DFT results

According to PBEsol, NaAg<sub>3</sub>Sb<sub>4</sub>Se<sub>7</sub>S (R3m, no. 160) has an enthalpy of formation of -0.28 eV/atom. At the SevenNet-0 (machine-learned potential) level, ScB<sub>2</sub>N<sub>3</sub> (C2/m, no. 12) shows an enthalpy of formation of -1.24 eV/atom. According to SevenNet-0 (machine-learned potential), NaLaCd4P4 (P2/m) has an enthalpy of formation of -0.51 eV/atom. At the AM05 level, MnCoPt3Ni3 (P4mm) (remark: doubtful: it includes the strain energy of another functional's geometry) shows an enthalpy of formation of -0.07 eV/atom. According to WC, GaAlAsP (Pmc2<sub>1</sub>, no. 26) has an enthalpy of formation of -0.44 eV/atom. According to SCAN, ZrTaO<sub>4</sub> (I4<sub>1</sub>md, no. 109) (remark: doubtful: it includes the strain energy of another functional's geometry) has an enthalpy of formation of -3.24 eV/atom. At the r2SCAN+D4 level, In2SeS (P-3m1) shows an enthalpy of formation of -0.71 eV/atom. According to r2SCAN, Si2SnGe (P31m) has an enthalpy of formation of 0.09 eV/atom. According to PBE, AlScO<sub>3</sub> (C2/m, no. 12) has an enthalpy of formation of -3.25 eV/atom. According to PBE, GeCSi<sub>8</sub> (P1, no. 1) has an enthalpy of formation of 0.13 eV/atom. According to SevenNet-l3i5 (machine-learned potential), NbVC (P3m1, no. 156) has an enthalpy of formation of -0.41 eV/atom. At the PBE+D3(BJ) level, SnPI (Cm) (remark: doubtful: it includes the strain energy of another functional's geometry) shows an enthalpy of formation of -0.13 eV/atom. At the WC level, Ag<sub>2</sub>ZnSiO<sub>4</sub> (Pc, no. 7) (remark: doubtful: it includes the strain energy of another functional's geometry) shows an enthalpy of formation of -1.39 eV/atom. At the LDA level, ZrGe<sub>2</sub>Si<sub>3</sub>N<sub>8</sub> (Pm, no. 6) shows an enthalpy of formation of -1.10 eV/atom. According to PET-OMat-S (machine-learned potential), In3AsSb2 (I-4m2) has an enthalpy of formation of -0.14 eV/atom. According to MACE-MPA-0 (machine-learned potential), InGa<sub>3</sub>B<sub>2</sub>P<sub>6</sub> (C2, no. 5) has an enthalpy of formation of -0.19 eV/atom. At the PET-MAD-S 1.6 (machine-learned potential) level, TiWMoReS<sub>8</sub> (Pmm2, no. 25) (remark: doubtful: it includes the strain energy of another functional's geometry) shows an enthalpy of formation of -0.98 eV/atom. According to LDA, GeSb<sub>2</sub>Se<sub>2</sub>Te<sub>2</sub> (R3m, no. 160) (remark: doubtful: it includes the strain energy of another functional's geometry) has an enthalpy of formation of -0.14 eV/atom. According to PBEsol, La<sub>2</sub>YNbO<sub>7</sub> (Ama2, no. 40) (remark: doubtful: it includes the strain energy of another functional's geometry) has an enthalpy of formation of -3.40 eV/atom. According to PBE+D3(BJ), a two-dimensional (2D) nanosheet of ReWS<sub>4</sub> (Pm, no. 6) (layer number N = 1) has an enthalpy of formation of -0.56 eV/atom. At the LDA level, PtNiCuAl<sub>3</sub> (P4mm, no. 99) (remark: doubtful: it includes the strain energy of another functional's geometry) shows an enthalpy of formation of -0.63 eV/atom. At the PBE level, FeNiSn<sub>2</sub> (P6/mmm, no. 191) shows an enthalpy of formation of -0.10 eV/atom. According to PET-MAD-S 1.6 (machine-learned potential), a 2D form of monoclinic Mo4SSeTe6 (Pm, no. 6) (1 layer) (remark: doubtful: it includes the strain energy of another functional's geometry) has an enthalpy of formation of -0.37 eV/atom. At the r2SCAN+rVV10 level, a two-dimensional (2D) nanosheet of GeBi<sub>2</sub>Se<sub>2</sub>Te<sub>2</sub> (R3m, no. 160) (layer number N = 1) (remark: doubtful: it includes the strain energy of another functional's geometry) shows an enthalpy of formation of -0.18 eV/atom. At the r2SCAN level, Pb<sub>2</sub>ZrTiO<sub>6</sub> (P4mm, no. 99) shows an enthalpy of formation of -2.67 eV/atom. According to PET-OMat-S (machine-learned potential), TiHfCN (Pm, no. 6) has an enthalpy of formation of -1.39 eV/atom. According to SevenNet-0 (machine-learned potential), Sn2SiGeO8 (C2) has an enthalpy of formation of -1.81 eV/atom. At the PBE level, Cs2AgBiI5Br (I4mm) (remark: doubtful: it includes the strain energy of another functional's geometry) shows an enthalpy of formation of -1.02 eV/atom. According to PET-OMat-S (machine-learned potential), a two-dimensional (2D) nanosheet of SnPb<sub>3</sub>S<sub>2</sub>Se<sub>2</sub> has an enthalpy of formation of -0.47 eV/atom. According to LDA, SrZrO2 (R3m) has an enthalpy of formation of -2.79 eV/atom. According to PET-OMat-S (machine-learned potential), Ca<sub>2</sub>InN (Cmcm, no. 63) has an enthalpy of formation of -0.72 eV/atom. At the PET-OMat-S (machine-learned potential) level, Ta<sub>2</sub>Te<sub>3</sub>S (P3m1, no. 156) (remark: doubtful: it includes the strain energy of another functional's geometry) shows an enthalpy of formation of -0.47 eV/atom.